DFT results

CaTiRhAgBi3 (Pm) was studied in r2SCAN, where its net magnetic moment μ equals 0.0 μB per atom.